Li$_3$BaYCd$_2$Sb$_4$ (space group P2$_1$/m) / DFT-r2SCAN / formation enthalpy -0.85 eV per atom
PdCu3Be4 (space group I4/mmm) / DFT-r2SCAN / elastic shear modulus 72 GPa / Young's modulus (Y) 189 GPa
MgIn$_4$Se$_6$ (space group P$\bar{3}$m1) / HSE06+D3 / calculated band gap 1.32 eV
LiAgAl$_2$Te$_4$ (space group I$\bar{4}$) / DFT-r2SCAN / elastic shear modulus 16 GPa / Young's modulus (Y) 42 GPa
LiIn2Ga4 (space group Fmmm), (111) surface / DFT-r2SCAN / surface energy per unit area 0.56 J/m^2
SrCuAl$_3$ (space group I4mm), spin-orbit: if heavy / DFT-r2SCAN / lowest principal value of ρ$_e$-ph at room temperature from r2SCAN with any correction for spin-orbit interaction 10.49 μΩ·cm / ratio of worst-direction to best-direction resistivity in r2SCAN, after any SOC correction 1.12 / ρ$_{ph}$(77 K) from Ziman's resistivity formula 1.40 μΩ·cm / r2SCAN phonon-limited temperature coefficient of resistivity α at room temperature with any correction for spin-orbit coupling 0.379 % per K / τ$_{Drude}$ (300 K, r2SCAN, SOC-corrected where applicable) 14.1 fs / unscreened plasma frequency (r2SCAN, spin-orbit corrected where applicable) 5.65 eV
CH (space group C2/c), no spin / r2SCAN+rVV10 / formation enthalpy 0.03 eV per atom
Hg$_2$Cd$_2$GeS$_6$ (space group Cc), (101)-oriented surface / r2SCAN+rVV10 / surface energy per unit area 0.52 J/m^2